Computed values

Ga5Al3PSb7 (Pmm2, orthorhombic) by AM05 (remark: doubtful: the gap is so narrow that the bands may be inverted) -> mean electron effective mass 0.13 m_e
La2PBr2 (P-3m1, trigonal) by N12-SX -> density of states within about 0.2 eV of the Fermi level 0.263 states/eV per atom